| formula | system | theory | remark | C_Q(⁷¹Ga) [MHz] |
|---|---|---|---|---|
| amorphous In-Ga oxide (In:Ga = 1:2) | Ga atom (bonded to 6 O; 3.82 Å from the defect) at an O vacancy holding one H (charge +1; as H on metal; the missing O was bonded to 2 In and 1 Ga; nearest metals Ga at 1.9 Å, In at 2.2 Å, In at 2.4 Å, Ga at 3.0 Å and Ga at 3.4 Å) | LAK on r²SCAN geometries | such values missed their lab check; a learned potential made the glass | -21.9 |
| Ga2O3 with an amorphous structure | Ga atom (bonded to 4 O; 3.22 Å from the defect) at an O vacancy (charge 0; the missing O was bonded to 3 Ga; nearest metals Ga at 1.3 Å, Ga at 1.8 Å, Ga at 1.9 Å, Ga at 3.2 Å and Ga at 3.4 Å) | LAK on r²SCAN geometries | such values missed their lab check; a learned potential made the glass; includes a lasting rearrangement of the glass | 16.8 |
| amorphous In-Ga-Zn oxide (In:Ga:Zn = 1:3:2) | Ga atom (bonded to 4 O at 1.80 to 1.88 Å) (the lower in coupling of 2 such), defect-free, quenched sample 5 | LAK on r²SCAN geometries | such values missed their lab check; a learned potential made the glass | -17.2 |
| amorphous In-Ga-Zn oxide (In:Ga:Zn = 2:2:1) | Ga atom (bonded to 5 O; 3.86 Å from the defect) at interstitial H (charge +1; as a hydroxyl; nearest metals Ga at 2.5 Å, In at 2.7 Å, Ga at 2.8 Å, Zn at 2.8 Å and In at 2.9 Å) | LAK on r²SCAN geometries | such values missed their lab check; a learned potential made the glass | -4.0 |
| amorphous InGaZnO4 | Ga atom (bonded to 4 O; 3.60 Å from the defect) at interstitial H (charge +1; as a hydroxyl; nearest metals Zn at 2.4 Å, Ga at 2.5 Å, In at 2.8 Å, In at 2.9 Å and Zn at 2.9 Å) | HSE06 on r²SCAN geometries | such values missed their lab check; a learned potential made the glass; includes a lasting rearrangement of the glass | 27.9 |
| amorphous oxide of In and Ga in the atomic ratio 3:1 | Ga atom (bonded to 5 O; 3.42 Å from the defect) at an O vacancy holding two H (charge 0; as two H on metals; the missing O was bonded to 1 In and 2 Ga; nearest metals Ga at 1.8 Å, In at 2.2 Å, Ga at 2.5 Å, Ga at 2.9 Å and Ga at 3.5 Å) | HSE06 on r²SCAN geometries | such values missed their lab check; a learned potential made the glass | -12.6 |
| amorphous Ga-Zn oxide (Ga:Zn = 5:1) | Ga atom (bonded to 5 O; 3.19 Å from the defect) at an O vacancy holding two H (charge +2; as one H on metal and a hydroxyl; the missing O was bonded to 2 Ga and 2 Zn; nearest metals Ga at 1.8 Å, Zn at 2.2 Å, Ga at 2.3 Å, Zn at 2.5 Å and Ga at 3.2 Å) | HSE06 on r²SCAN geometries | such values missed their lab check; a learned potential made the glass | -20.0 |
| amorphous In-Ga-Zn oxide (In:Ga:Zn = 4:2:3) | Ga atom (bonded to 4 O; 2.39 Å from the defect) at interstitial H (charge -1; as a hydroxyl; nearest metals Ga at 2.4 Å, Zn at 2.6 Å, Zn at 2.8 Å, In at 2.9 Å and Ga at 3.0 Å) | HSE06 on r²SCAN geometries | such values missed their lab check; a learned potential made the glass; metals trap two of the electrons, and in HSE06 such forms are almost never as stable as charge +1 | 16.0 |